Crystal; Space group; System; Method; Result
Zn2GeSiN4; Pc; +2.4% uniaxial strain along [001]; PET-MAD-S 1.6 (machine-learned potential); "E_strain 5.516 meV per atom; uniaxial normal stress (compression negative) 6.928 GPa"
GaIn3N4; P3m1; biaxial ε_∥ = +1.2%, (10-10) plane; GFN1-xTB (tight binding); "E_strain 2.031 meV per atom; ⟨σ_∥⟩ (tension positive) 1.662 GPa"